DFT results

compound; symmetry; functional; mean interlayer distance [Å]
Hf4PtS8Se2; Cm, #8; PBE+D3(BJ); 5.843